crystal & case & method & remark & quadrupole coupling C_Q of ¹⁷O [MHz] & field-gradient asymmetry η \\
\hline
amorphous InGaZnO4 & O atom (bonded to 2 In and 1 Ga; to 2 In, 1 Ga and 1 Zn without the defect; 1.80 Å from the defect) at interstitial H (charge +1; as a hydroxyl; nearest metals Zn at 2.5 Å, In at 2.6 Å, Ga at 3.0 Å, In at 3.0 Å and In at 3.2 Å) & r2SCAN & such values missed their lab check; a learned potential made the glass; includes a lasting rearrangement of the glass; the sign means little, as η is near 1 & 3.66 & 0.91 \\